Crystal & Symmetry & Functional & Volume [Å^3/atom] \\
\hline
Ti10O13 & C2/m & PBEsol & 9.8 \\